First-principles data

r²SCAN predicts that an O atom (bonded to 2 In and 2 Zn at 1.94 to 2.20 Å) in amorphous InGaZnO₄ cooled from the melt at 270 K/ps (defect-free, quenched sample 4) (remark: such values missed their lab check; a learned potential made the glass; the sign means little, as η is near 1) has an oxygen-17 quadrupolar coupling C_Q of -2.61 MHz and an electric-field-gradient (EFG) asymmetry η of 0.97. ωB97M-V//PBE0-D3(BJ) gives gaseous ScCl (remark: spin-contaminated; a ground state's spin is unsure) a ground-state spin multiplicity (2S+1) of 1. HSE06 gives O interstitial in amorphous In-Ga-Zn-O (In:Ga:Zn = 3:2:1) (mean over sites, Fermi level at the conduction band minimum, against ½O2) (remark: a learned potential made the glass; not checked against measurements, and a related check on crystals missed) a defect formation energy, q = 0 of 0.91 eV and a defect formation energy, q = -2 of -0.70 eV. PBEsol (partly with r²SCAN force constants) + T-matrix and Boltzmann transport gives substitutional H (H_C) in diamond (carbon) (charge +1, H relaxed off the site, no free-carrier scattering, 1e20 defects/cm³) (remark: the same calculation in r2SCAN missed its lab check on dopants that give free carriers; from a small supercell, whose images affect the defect strongly) a lattice thermal conductivity (LTC) at T = 200 K of 1350 W m⁻¹ K⁻¹, a lattice thermal conductivity (LTC) at T = 400 K of 522 W m⁻¹ K⁻¹ and a lattice thermal conductivity (LTC) at T = 600 K of 416 W m⁻¹ K⁻¹. ωB97M-V//ωB97X-D3(BJ) gives the gas-phase dissociation Al(EtCp)Me⁺ → AlMe⁺ + EtCp (remark: not checked against measurements) a ΔE of dissociation at 0 K of 4.83 eV. r²SCAN predicts that an O atom (neighbours Ga at 1.83 Å (which has 3 O), Zn at 1.95 Å (4 O), In at 2.16 Å (6 O); 2.6 Å from the defect) at an O vacancy (charge +1; the missing O was bonded to 1 In, 1 Ga and 1 Zn; nearest metals Ga at 1.6 Å, Zn at 1.7 Å, In at 2.3 Å, Zn at 3.4 Å and In at 3.5 Å) in amorphous oxide with a metal composition of In:Ga:Zn = 5:1:3 (remark: a learned potential made the glass; it may ionize in a larger cell; this form is never the stable one in HSE06) has an integrated s spin density within the atom's PAW sphere of 0.005 electrons and a p-electron spin moment of the atom within its PAW sphere of 0.052 electrons. ωB97M-V//ωB97X-D3(BJ) predicts that the gas-phase dissociative electron attachment e⁻ + CH2tBu → Me2C=CH2 + CH3⁻ (parent molecule: neopentyl radical) (remark: not checked against measurements) has a thermodynamic threshold energy at 0 K of 0.78 eV. HSE06 predicts that O-site F (F_O) in polar orthorhombic hafnium oxide [Pca2₁] (in its lowest form at each charge) (remark: not checked against measurements) has a ΔV_rel (q = -1, E_F = E_V) of 4.5 Å3, an Ω_rel for q = -1 with E_F at the conduction-band minimum of 3.1 Å3, a biaxial strain coefficient of the formation energy ((001) plane, tensile strain positive) in charge state -1, Fermi energy at the valence-band maximum of 8 meV/% and a strain sensitivity of the charged-state formation energy at the VBM, q = -1, uniaxial tensile stress along [100], signed per unit tensile strain of 19 meV/%. transition-state theory on ωB97M-V//PBE0-D3(BJ) predicts that the gas-phase reaction TeHMe → Te + CH4 (remark: not checked against measurements; the products need a change of spin) has a log10 of the high-pressure-limit unimolecular rate constant k∞ in s⁻¹ at 200 °C of -5.6, a log10 of the high-pressure-limit unimolecular rate constant k∞ in s⁻¹ at 300 °C of -2.3 and a log10 of the high-pressure-limit unimolecular rate constant k∞ in s⁻¹ at 400 °C of 0.0. r²SCAN gives H trapped at a vacancy of C in VC [Fm-3m] (H next to 6 V) (remark: run without spin, though r2SCAN would give the crystal moments) a shortest hydrogen-vanadium distance of 2.19 angstrom and an off-centre distance of hydrogen from the closest ideal carbon site (vacated) of 0.00 angstrom. rev-vdW-DF2 predicts that C/W(110) adlayer system with atomic C (1.14 nm² cell) (remark: the surface itself rearranges) has a surface work function at 7.0 adsorbates/nm² of 4.92 eV, an average Bader charge per adsorbate at a coverage of 7.0 nm⁻² of -1.39 e, a surface work function at 10.5 adsorbates/nm² of 5.11 eV, an average Bader charge per adsorbate at a coverage of 10.5 nm⁻² of -1.38 e, a surface work function at 12.3 adsorbates/nm² of 5.50 eV and an average Bader charge per adsorbate at a coverage of 12.3 nm⁻² of -1.33 e. harmonic transition-state theory on r²SCAN+rVV10//rev-vdW-DF2 gives the reaction CCCCC* → CCC* + C2* on Mo(110) (remark: the same calculation in rev-vdW-DF2 missed its lab check on barriers) a base-10 logarithm of the forward reaction rate constant in s⁻¹ at 200 °C of 7.1, a base-10 logarithm of the forward reaction rate constant in s⁻¹ at 300 °C of 8.2, a base-10 logarithm of the forward reaction rate constant in s⁻¹ at 400 °C of 9.0 and a common logarithm of the rate constant of the back reaction in s⁻¹ per site, at 300 °C and unit coverages of -0.2. r²SCAN+rVV10//rev-vdW-DF2 predicts that Al(N(CH3)2)Cl2 adsorbed on Al-terminated θ-CuAl2(001) (remark: the same calculation in rev-vdW-DF2 missed its lab check on binding energies) has a harmonic Gibbs free energy of adsorption at 10 Pa and 200 °C of -1.04 eV, a harmonic Gibbs free energy of adsorption at 10 Pa and 300 °C of -0.75 eV and a harmonic Gibbs free energy of adsorption at 10 Pa and 400 °C of -0.47 eV. GGA-PBEsol gives supported W_5 cluster on bare β-phase Mo₂N(001) (remark: the same calculation in r2SCAN+rVV10 missed its lab check; reactions weren't searched for, so a lower one may exist) a relative energy of the surface-bond-cleaving geometry versus the lowest-lying intact geometry of -0.60 eV. PBE0-D3(BJ) gives the gas-phase reaction Ga(NH2)2(NMe2) → Ga(NH2)(NMe2) + NH2 (remark: not checked against measurements) a bond dissociation energy at 298 K (as an enthalpy) of 360.3 kJ mol⁻¹ and a ΔS(298 K, 1 bar) for the reaction of 164 J/(mol K). ωB97M-V//ωB97X-D3(BJ) gives gaseous RuH(CO)2 (name: dicarbonylhydridoruthenium) a Ru 4d weight in the hole orbital created by vertical ionization of 99 % and a root-mean-square orbital radius r_rms of the electron removed by vertical ionization of 1.1 angstrom.